Calculated properties

Q: What does a fit to the RPA's screening (on r2SCAN's bands) give for monoclinic aluminum phosphate (AlPO₄) [P2]?
A: The range-separation parameter of the model dielectric function is 1.33 Å⁻¹.

Task: estimate the a fit to the RPA's screening (on r2SCAN's bands) result for triclinic strontium peroxide (SrO₂) [P1].
Answer: range-separation parameter of the model dielectric function 1.40 Å⁻¹

Task: estimate the a fit to the RPA's screening (on r2SCAN's bands) result for ZnBe2Si3N6 [C2].
Answer: range-separation parameter of the model dielectric function 1.47 Å⁻¹

Task: estimate the a fit to the RPA's screening (on r2SCAN's bands) result for tetragonal magnesium sulfide (MgS) [P4₂/mnm].
Answer: range-separation parameter of the model dielectric function 1.17 Å⁻¹